DFT results

MoSSe/MoSSe bilayer whose lower layer has its S side up and upper layer its S side down (Se-Mo-S then S-Mo-Se from the bottom), sliding from AbA BcB to AbA CaC, under a vertical pressure of 4 GPa, sites lettered from the bottom, anions in capitals
functional: r2SCAN+rVV10
remark: this method missed its lab check
shear domain-wall width w from the Frenkel-Kontorova (FK) model: 2.55 nm